First-principles data

vdW-DF-C09 gives the neutral scandium vacancy (V_Sc) (5-fold site) in Sc₅Fe₂Cu in No. 69 (32-atom cell) a density of states N(E) averaged over approximately E_F ± 0.4 eV of 1.192 states/eV per atom, a spin polarization near E_F of -20.06 %, a total magnetic moment per cell of 5.68 μB and a maximum local spin moment of 1.674 μB. LDA gives Bi substituting for Au in Pd2AuSe3 in P-3m1 (1 in 6) a density of states N(E) averaged over approximately E_F ± 0.4 eV of 0.292 states/eV per atom. PBEsol gives a neutral titanium-on-aluminum antisite (Ti_Al) in TiCoAl in No. 63 (36-atom cell) a density of states N(E) averaged over approximately E_F ± 0.4 eV of 0.849 states/eV per atom. r²SCAN-L predicts that a gallium-for-platinum substitution (Ga_Pt) in La₂Pt₆PdB in No. 166 (1 in 24) has a density of states N(E) averaged over approximately E_F ± 0.4 eV of 0.459 states/eV per atom.